Within MACE-MPA-0 (machine-learned potential), the (001) surface of BiInO3 (Pnma) (11.2 Å film) is found to have a surface energy of 0.72 J/m2. Co4CuSe8 (F-43m) was studied in DFT-PBEsol, where its density of states within about 0.4 eV of the Fermi level equals 0.542 states/eV per atom, its shear modulus (Hill average) equals 19.97 GPa, its Young's modulus (Hill average) equals 54.60 GPa, its elastic constant C11 equals 98.98 GPa, its elastic constant C12 equals 53.43 GPa and its elastic constant C44 equals 18.29 GPa. A substitutional Ca impurity at the Ag site in PtAg3 (#221) (1 of 24 replaced) was studied in DFT-PBEsol, where its substitution energy equals -1.57 eV. SbSe (#8) was studied in HSE06+D3(BJ), where its calculated band gap equals 0.00 eV. The (11-20) surface of IrCo2AgAl4 (R-3m) (10.4 Å film) was studied in DFT-HSE06 (remark: doubtful: it includes the strain energy of another functional's geometry), where its surface energy equals 1.52 J/m2. Y3AlC (Pm-3m) was studied in optB86b-vdW, where its calculated gap between filled and empty levels equals 0.000 eV. Within DFT-HSE06, the (110) HfAu2Zn surface (#225) (d_slab = 6.9 Å) is found to have a calculated band gap of 0.00 eV. Within DFT-HSE06, WC-type ruthenium monoboride (remark: doubtful: it includes the strain energy of another functional's geometry) is found to have an energy of formation of -0.46 eV/atom.